Calculated properties

The Zr-C pair (Zr_Hf–C_O) in monoclinic hafnium oxide (charge +3, spin 1/2, on the O site with 3 Hf at a mean 2.08 Å, about C1 symmetry, nucleus: O with 4 Hf at 2.12 to 2.28 Å, 2.52 Å from the atom with the most spin) was studied in PBEsol on HSE06 geometries, where its ¹⁷O isotropic hyperfine coupling constant equals -11.6 MHz, its A_dip(¹⁷O) (A∥ = A_iso + 2A_dip) equals -3.46 MHz, its ¹⁷O CQ equals -1.00 MHz and its site spin magnetisation (Voronoi-cell integration) equals 0.027 electrons.